Formula & Symmetry & System & Functional & E_strain [meV atom⁻¹] & Direction-averaged in-plane stress σip (positive for tension) [GPa] \\
\hline
YScGaN3 & P3m1 & -2% biaxial strain in the (0001) plane & GGA-PBE & 13.07 & -8.863 \\